{"compound": "trigonal ordered Cd0.5Zn0.5Te", "space_group": "P3m1", "system": "neutral Te monovacancy (next to 3 Cd and 1 Zn), 36-atom supercell, elemental reference states", "method": "DFT-r2SCAN", "remark": "doubtful", "defect formation enthalpy ΔHf [eV]": 2.33}
{"compound": "monoclinic AlB2Ga3P6", "space_group": "Cm", "method": "DFT-r2SCAN", "ΔEf [eV per atom]": -0.37}
{"compound": "trigonal ordered W0.75Mo0.25N", "space_group": "P3m1", "system": "neutral Mo monovacancy, 32-atom supercell, elemental reference states", "method": "DFT-PBE", "defect formation enthalpy ΔHf [eV]": 1.42}
{"compound": "NbV", "system": "(010) film, about 14 Å thick ({110} on the underlying cubic axes), with Cr for the outermost V", "method": "DFT-PBEsol", "net magnetization [μB per atom]": 0.07}
{"compound": "AlB2Fe2 MAB phase", "system": "(100) slab, film 7.2 angstroms in thickness", "method": "DFT-PBEsol", "work function φ [eV]": 4.90}
{"compound": "tetragonal ordered Mg0.75Zn0.25O", "space_group": "P4/mmm", "method": "DFT (LDA)", "calculated smallest direct gap [eV]": 3.542}
{"compound": "MgAgN", "space_group": "Pnma", "system": "(010) surface, 3.6 Å film", "method": "RPBE", "ionization energy [eV]": 3.49}
{"compound": "monoclinic LiPSe2", "space_group": "Cc", "system": "As on the Se site (2-fold site), at a (100) biaxial strain of +2.4% (ordered structure's axes), site fraction 1/16", "method": "DFT-PBE", "substitution energy E_sub [eV]": 1.10}
{"compound": "ilmenite-type lithium tantalate", "system": "(11-20) slab, film 10.5 angstroms in thickness", "method": "DFT-PBE", "average nearest-neighbor distance [Å]": 1.919, "film thickness t from the outermost nuclear positions [Å]": 11.14, "minimum distance between any two atoms [Å]": 1.806}
{"compound": "tetragonal ordered Si0.5Ge0.5C", "space_group": "P-4m2", "system": "(100) slab, 7.9 Å thick hydrogen-passivated film", "method": "HSE06@PBE", "electron affinity χ [eV]": 2.26}
{"compound": "MgScSe2I", "space_group": "I-4m2", "system": "(100) surface, 8.5 Å film", "method": "rev-vdW-DF2", "remark": "doubtful: it includes the strain energy of another functional's geometry", "γ_surf [J/m^2]": 0.34}
{"compound": "hafnium indium carbide MAX phase", "system": "(10-10) slab, film 5.8 angstroms in thickness", "method": "DFT-PBE", "work function φ [eV]": 4.17}
{"compound": "tetragonal tantalum carbide (TaC)", "space_group": "I4/mmm", "system": "neutral interstitial O, biaxially strained by -1.6% in the (001) plane, supercell of 32 atoms, carbon-rich", "method": "rSCAN", "remark": "doubtful: it includes the strain energy of another functional's geometry", "defect formation enthalpy ΔHf [eV]": 2.48}
{"compound": "rhombohedral ordered ZnSe0.5Te0.5", "space_group": "R3m", "system": "(11-20) slab, film 4.1 angstroms in thickness", "method": "DFT-PBEsol", "ionization energy [eV]": 5.57}
{"compound": "trigonal CGeSi4", "space_group": "P3m1", "system": "(11-20) slab, film 7.2 angstroms in thickness", "method": "MS2", "work function φ [eV]": 4.89}
{"compound": "cubic Al4MgO8Zn", "space_group": "F-43m", "system": "neutral O monovacancy (next to 3 Al and 1 Mg), 28-atom supercell, elemental reference states", "method": "SevenNet-l3i5 (machine-learned potential)", "defect formation enthalpy ΔHf [eV]": 7.54}